Calculated properties

HSE06 hybrid DFT gives a substitutional Re impurity at the Sn site in cassiterite (SnO2) (net spin 1 μB at charge +2 and 2 μB at charge +1) a (+2/+1) charge transition level above the VBM of 1.78 eV and a (+2/+1) charge transition level below the CBM of 1.08 eV.
r2SCAN with HSE06 band edges predicts that a substitutional Pt impurity at the Zn site in MgZn7Se8 in No. 216 (an ordered alloy, on the 4b site with 4 Se neighbours at a mean 2.47 Å) (remark: spin-orbit coupling matters here, and is left out; less sure for a partly filled d or f shell; a charge may not be stable; the host's gap may be too narrow) has a (-1/-2) charge transition level above the VBM of 2.25 eV and a (-1/-2) charge transition level below the CBM of 0.25 eV.
HSE06 hybrid DFT predicts that a substitutional Bi impurity neighboring a substitutional Te impurity in Si (in its lowest form at each charge) has a (+1/0) charge transition level above the VBM of 1.04 eV, a rate of change with pressure of ET − EV for the (+1/0) level of -11 meV/GPa and a pressure coefficient of the (+1/0) transition level relative to the conduction band, as depth below the CBM of -7 meV/GPa.
r2SCAN+rVV10 on r2SCAN geometries predicts that amorphous Y2Si2O7 with one added Ir atom (mean over cells' lowest sites) (remark: not checked against measurements; a learned potential made the glass) has a (+3/+2) charge transition level above the VBM of 1.55 eV, a (+2/+1) charge transition level above the VBM of 1.81 eV and a (+1/-1) charge transition level above the VBM of 2.98 eV.